First-principles data

YRhIr2B2 (Cmmm) was studied in DFT (r2SCAN), where its permittivity at 633 nm (ε1) equals 1.0.
Within DFT (r2SCAN), FePt4ZnGa2 (P4/mmm, tetragonal) is found to have a field gradient Vzz (Pt) of -12.8 ×10²¹ V/m² and a field gradient's asymmetry (Pt) of 0.34.
A hydrogen vacancy in Hg(NO3)(OH) (mercury(II) hydroxide nitrate) (P21/c, monoclinic) (in equilibrium with the phases into which the crystal would decompose) was studied in r²SCAN+rVV10 with HSE06 band edges, where its formation energy with Fermi level at valence band top (charge +1) equals 0.25 eV, its formation energy with Fermi level at valence band top (charge 0) equals 1.43 eV and its formation energy with Fermi level at valence band top (charge -1) equals 2.91 eV.
Within hybrid DFT (HSE06), Ti3TeCl7 (P3m1, trigonal) is found to have a calculated least direct gap of 2.36 eV and a calculated band gap with spin-orbit coupling of 2.20 eV.